Computed values

r²SCAN+rVV10 gives aniline adsorbed on 4H-SiC(0001) with 1 ML of H (one atop each surface Si) (0.98 nm² cell) (remark: on the hexagonally stacked one of this polytype's two terraces) a shortest adsorbate–surface C–H distance (C of the adsorbate, H of the surface) of 2.81 Å and a net charge of the adsorbed molecule by Bader charge analysis of 0.01 e.

r²SCAN+rVV10 gives (cyclopentadienyl)tris(dimethylamido)hafnium adsorbed on a full inhibitor layer of CF3COOH (bound by CF3COOH + NH2* → C2O2F3* + NH3; 3.4 per nm²), less one molecule per cell, on amorphous Si3N4 with 4.3 NH2 and 4.3 NH per nm² (1.16 nm² cell) (remark: one patch of a glass that a learned potential made; the slab has a lower form) a shortest adsorbate–surface C–H distance (C of the adsorbate, H of the surface) of 2.19 Å, a z-position of the precursor Hf relative to the top heavy atom of the undisturbed layer of 0.2 Å and a net charge of the adsorbed molecule by Bader charge analysis of 0.07 e.

r²SCAN+rVV10 predicts that bis(ethylcyclopentadienyl)ruthenium adsorbed on a full inhibitor layer of bis(dimethylamino)dimethylsilane (bound by SiMe2(NMe2)2 + H* → SiC4H12N* + C2H7N; 1.4 per nm²) on Cu native-oxide surrogate, Cu2O(100) with 5.6 bridging OH per square nanometer (1.43 nm² cell) has a shortest adsorbate–surface C–H distance (C of the adsorbate, H of the surface) of 2.28 Å, a z-position of the precursor Ru relative to the top heavy atom of the undisturbed layer of 1.1 Å and a net charge of the adsorbed molecule by Bader charge analysis of 0.00 e.

r²SCAN+rVV10 predicts that 1-hexene adsorbed on amorphous SiO2 with 4.1 OH per nm² (1.45 nm² cell) (remark: one patch of a glass that a learned potential made; the slab has a lower form) has a shortest adsorbate–surface C–H distance (C of the adsorbate, H of the surface) of 2.10 Å and a net charge of the adsorbed molecule by Bader charge analysis of 0.07 e.